DFT results

Ge₂O₈SiSn (No. 6) by MACE-MPA-0+D3(BJ) (machine-learned potential) -> heat of formation -2.09 eV/atom
Cs2SnI6 (Fm-3m) by GGA-PBEsol (remark: doubtful: it includes the strain energy of another functional's geometry) -> heat of formation -1.13 eV/atom
Hg₂Mg₅S₄Te₄Zn (No. 1) by MACE-MPA-0+D3(BJ) (machine-learned potential) -> heat of formation -0.77 eV/atom
NbS₂Se₂W (No. 6), sheet, 1 layer by GGA-PBEsol (remark: doubtful: it includes the strain energy of another functional's geometry) -> heat of formation -0.87 eV/atom
magnesium phosphide (Mg₃P₂) (No. 164) by GGA-PBEsol -> heat of formation -0.65 eV/atom [expt.: Mg3P2 (Ia-3): formation enthalpy = -464.6 kJ/mol (298 K, relative to white phosphorus)]
Mo₂W₃ (No. 69) by PET-OMat-S (machine-learned potential) -> heat of formation 0.00 eV/atom
CdCl₄Hg (No. 12), sheet, 1 layer by PBE+D3(BJ) -> heat of formation -0.91 eV/atom
CoNiPdRuSi₈ (No. 160) by GGA-PBE -> heat of formation -0.34 eV/atom
Ge₂Li₈O₇S (No. 6) by rSCAN (remark: doubtful: it includes the strain energy of another functional's geometry) -> heat of formation -2.03 eV/atom
InGaO3 (R-3) by GGA-PBEsol -> heat of formation -1.79 eV/atom
CaF₈Zn₃ (No. 221) by PBE+D3(BJ) (remark: doubtful: it includes the strain energy of another functional's geometry) -> heat of formation -2.59 eV/atom
Ge₂Pt₆Si (No. 174) by PET-OMAD-S (machine-learned potential) -> heat of formation -0.47 eV/atom
RhCuAg2 (Cmmm) by revTPSS (remark: doubtful: it includes the strain energy of another functional's geometry) -> heat of formation 0.20 eV/atom
GaN₂Sc (No. 59) by MACE-MPA-0 (machine-learned potential) -> heat of formation -0.99 eV/atom
N₂TiZr (No. 166) by RPBE (remark: doubtful: it includes the strain energy of another functional's geometry) -> heat of formation -1.69 eV/atom
B₂Fe₃Ni (No. 42) by GGA-PBEsol -> heat of formation -0.34 eV/atom
BiNiPdSb (No. 156) by GGA-PBE -> heat of formation -0.24 eV/atom
BeSSe₂Zn₂ (No. 156) by SevenNet-0 (machine-learned potential) -> heat of formation -0.71 eV/atom
CoNiSi₄ (No. 12) by r²SCAN -> heat of formation -0.43 eV/atom
CdSr (No. 221) by r2SCAN+D3(BJ) (remark: doubtful: it includes the strain energy of another functional's geometry) -> heat of formation -0.35 eV/atom
niobium arsenide (NbAs) (No. 109) by GGA-PBE (remark: doubtful: it includes the strain energy of another functional's geometry) -> heat of formation -0.68 eV/atom
BiSbTe₃ (No. 10) by PET-OMAD-S+D3(BJ) (machine-learned potential) -> heat of formation -0.17 eV/atom
Br₂K₂ORb₂ (No. 44) by LAK (remark: doubtful: it includes the strain energy of another functional's geometry) -> heat of formation -1.71 eV/atom
NbWMoReS8 (Pmm2) by LDA (remark: doubtful: it includes the strain energy of another functional's geometry) -> heat of formation -0.98 eV/atom
SnSiO4 (P21212) by LDA (remark: doubtful: it includes the strain energy of another functional's geometry) -> heat of formation -2.40 eV/atom
AlAs₂GaInSb (No. 6) by GGA-PBEsol -> heat of formation -0.20 eV/atom
Al₃AsO₁₂P₂ (No. 5) by r²SCAN (remark: doubtful: it includes the strain energy of another functional's geometry) -> heat of formation -2.68 eV/atom
BrClCs₂ (No. 166) by PET-OMAD-S (machine-learned potential) -> heat of formation -1.95 eV/atom
Hf₂MgO₅ (No. 63) by MACE-MPA-0+D3(BJ) (machine-learned potential) -> heat of formation -3.52 eV/atom
Ge₂Pd₃PtSi₂ (No. 6) by GGA-PBEsol -> heat of formation -0.58 eV/atom
Sn3S2Se4 (C2/m) by PBE+D3(BJ) -> heat of formation -0.42 eV/atom
GePt₂Si (No. 31) by GGA-PBE (remark: doubtful: it includes the strain energy of another functional's geometry) -> heat of formation -0.56 eV/atom